Calculated properties

MgO(100), initially bare, with O swapped for 2 F at 5.7 nm⁻², recoil ejection of Mg from the surface, θ = 0° kick along the outward normal to Mg, anchored by 3 Mg-O and 2 Mg-F bonds, 2.27 Å below the highest atom, 1.41 nm² cell, 0 K by r²SCAN molecular dynamics (remark: not checked against measurements) => est. post-escape outward K.E. of Mg (recoil energy 13.92 eV) 0.52 eV, est. post-escape outward K.E. of Mg (recoil energy 16.56 eV) 3.56 eV